Calculated properties

Compound  Case  Functional  Remark  Principal ²⁷Al hyperfine value (smallest in size) [MHz]  Principal ²⁷Al hyperfine value (middle in size) [MHz]  Principal ²⁷Al hyperfine value (largest in size) [MHz]
wurtzite aluminium nitride  defect pair of B at the Al position and Y at the Al position, charge -1, spin 1/2, about Cs symmetry, nucleus: Al with 4 N at 1.89 to 1.92 Å, 3.13 Å from the atom with the most spin, mean of 2 alike  HSE06 hybrid DFT  the isotropic part lacks core polarization  34.0  34.5  40.1